Calculated properties

free pair of neutral aluminum and bismuth atoms, lowest-lying state found, central collision (b = 0), energy in the centre-of-mass frame by scalar-relativistic CCSD(T) (remark: not checked against measurements) -> minimum interatomic separation R_min in a collision at 300 eV 0.832 Å, minimum interatomic separation R_min in a collision at 1000 eV 0.584 Å
clean Pt(111), one impact of a neutral 4 eV Xe atom, 45° off-normal incidence, aimed along a line 0.44 Å from one top-layer Pt atom and 1.89 Å from another, substrate temperature 0 K, depths relative to the highest substrate atom, negative above it by r2SCAN molecular dynamics (remark: one trajectory, not a mean) -> ΔE_pot at 167.4 fs 1.42 eV, ΔE_pot at 173.4 fs 1.38 eV, ΔE_pot at 245.4 fs 0.90 eV, ΔE_pot at 281.4 fs 0.86 eV, ΔE_pot at 317.4 fs 0.69 eV, ΔE_pot at 389.4 fs 0.42 eV
encounter complex for gas-phase conversion of Ga(CH3)3 and AlH(CH3)2 into GaH(CH3)2 and Al(CH3)3 by ligand exchange, multiplicity = 1 by r2SCAN-D4//ωB97X-D3(BJ) (remark: not checked against measurements) -> ΔH(298 K) relative to separated reactants -72.8 kJ mol⁻¹
Ba-doped SrTiO3 perovskite (4 Ba replacing Sr per 8 f.u.), one quasi-random cell, (001) film at +2% biaxial strain, space group Ama2, pseudocubic axes a ≤ b by r2SCAN+rVV10 (remark: this method missed its lab check; for one orientation of the dopants; the cell is polar, so this may be a frozen ferroelectric's response; r2SCAN+rVV10 missed a lab check of how strain shifts anatase's soft mode; omits the quantum motion that keeps real SrTiO3 non-polar) -> soft-mode wavenumber along a 147 cm-1, soft phonon frequency for polarization along b 147 cm-1, frequency of the soft mode polarized along c 145 cm-1, soft-mode share of the a-axis lattice permittivity 0.15, b-axis soft-mode contribution normalized to the b-axis ionic dielectric constant 0.15, relative weight of the soft mode in the phonon part of the permittivity (E ∥ c) 0.25
non-crystalline SiO2 with 4.1 surface OH groups per square nanometer, tetrakis(dimethylamido)hafnium adsorbed on a full inhibitor layer of butanoic acid (bound by nPrCOOH + OH* → C4H7O2* + H2O; 3.4 per nm²), 1.45 nm² supercell by transition-state theory on ωB97M-V//r2SCAN+rVV10 (remark: not checked against measurements; one patch of a glass that a learned potential made; the slab has a lower form; with estimated vibrations) -> Arrhenius activation energy of molecular desorption at 250 °C 0.86 eV, log10 of the molecular desorption rate constant in s⁻¹ at 150 °C 8.8, log10 of the molecular desorption rate constant in s⁻¹ at 250 °C 10.8, log10 of the molecular desorption rate constant in s⁻¹ at 350 °C 12.1
Si, v_Si-Ga_Si associate, charge 0, spin 1/2, about Cs symmetry, nucleus: Si with 4 Si at 2.36 Å, 5.91 Å from the atom with the most spin, mean of 2 alike by DD-PBE0 on HSE06 geometries -> net unpaired spin inside the atomic Voronoi polyhedron 0.016 electrons
the reaction Ti(CH3C(CH2)CH3)I3* → TiI3* + CH3C(CH2)CH3* on Al-terminated Al3Ti(110) by optB88-vdW//rev-vdW-DF2 (remark: this method puts whole depositions too far uphill) -> ΔrE for separately adsorbed species -0.14 eV
MoNI3* dissociation to MoNI2* and I* on the Mo/N termination of β-Mo2N(001) by r2SCAN+rVV10//rev-vdW-DF2 (remark: this method puts whole depositions too far uphill; the program warned about an electronic state) -> ΔrE for separately adsorbed species -0.48 eV
amorphous InGaZnO_x (In/Ga/Zn molar ratio 2/3/1), O atom (bonded to 3 Ga; 3.72 Å from the defect) at interstitial H (charge -1; as H on metal; nearest metals Ga at 1.6 Å, In at 2.2 Å, Ga at 3.0 Å, Zn at 3.0 Å and Ga at 3.3 Å) by r²SCAN (remark: such values missed their lab check; a learned potential made the glass; usually not the lowest form at this charge; includes a lasting rearrangement of the glass) -> oxygen-17 quadrupolar coupling C_Q 5.43 MHz, asymmetry parameter of the nuclear quadrupole interaction 0.11
gas-phase reaction InH3 → InH + H2 by r2SCAN-D4//PBE0-D3(BJ) (remark: not checked against measurements) -> one-step enthalpy of the transition state relative to the reactants at 298 K 202.6 kJ mol⁻¹
HfCp2Cl2 adsorbed on bare TiN(100), intact molecule, surface coverage 0.86 nm^-2 by rev-vdW-DF2 (remark: the same calculation in r2SCAN+rVV10 missed its lab check; the program warned about an electronic state) -> energy of adsorption, negative when adsorption is favorable -1.01 eV
a single Mo adatom on Mo(110) with Ir in a quarter of its top layer by r2SCAN+rVV10 (remark: this method missed its lab check on metal adatoms; the added element's arrangement is assumed) -> atomic adsorption energy with respect to the isolated atom (negative means binding) -5.091 eV
gas-phase dissociation MoO2(OiPr) → MoO2 + OiPr by B2GP-PLYP-D3(BJ)//ωB97X-D3(BJ) (remark: not checked against measurements) -> BDE(0 K) 4.71 eV
Si2N2O in Cmc21, Cu on Si's site, charge -1, spin 1, about C1 symmetry, nucleus: Cu with 1 O at 1.82 Å and 3 N at 1.87 to 1.91 Å, part of the defect and with the most spin by r2SCAN on HSE06 geometries (remark: transition-metal guests' couplings missed their lab check; much of the isotropic part may be the PAW potential's error; the orbital term is left out, and may be large) -> isotropic hyperfine coupling constant a_iso for ⁶³Cu -174 MHz
the gas-phase dissociation CO(OH)2 → HOCO2 + H, parent molecule: carbonic acid by PBE0-D3(BJ)//ωB97X-D3(BJ) (remark: not checked against measurements) -> BDE(0 K) 4.44 eV
rhombohedral CaNi12B6 in R-3m, after r2SCAN structural relaxation by r²SCAN -> areal ballistic conductance for transport normal to the (0001) plane 0.538 ×10¹⁵ S/m², areal ballistic conductance for transport normal to the (10-10) plane 0.523 ×10¹⁵ S/m², areal ballistic conductance for transport normal to the (11-20) plane 0.508 ×10¹⁵ S/m², areal ballistic conductance for transport normal to the (10-11) plane 0.525 ×10¹⁵ S/m²